First-principles data

Crystal  Space group  Theory  Remark  Energy of mixing from ZnO and MgO in the Fm-3m structure [meV/atom]
Zn7MgO8  Fm-3m, No. 225  optB88-vdW  doubtful: it includes the strain energy of another functional's geometry  -1.029